DFT results

| Crystal | Case | Functional | Remark | Quadrupole coupling C_Q of ⁶⁷Zn [MHz] |
|---|---|---|---|---|
| non-crystalline In–Ga–Zn oxide with [In]:[Ga]:[Zn] = 5:1:6 | Zn atom (bonded to 4 O at 1.95 to 2.02 Å), defect-free, melt-quenched sample 7 | HSE06 on r2SCAN geometries | such values missed their lab check; a learned potential made the glass | -14.3 |